monoclinic Pb<sub>6</sub>SSe<sub>5</sub> (space group C2/m, monoclinic), P incorporated on the Se sublattice (site 3 of 3), 20% P by GGA-PBE => calculated energy gap between occupied and unoccupied states 0.000 eV
hexagonal RuSiW (space group P-62m, hexagonal) by GGA-PBEsol => density of states N(E) averaged over approximately E<sub>F</sub> ± 0.4 eV 0.867 states/eV per atom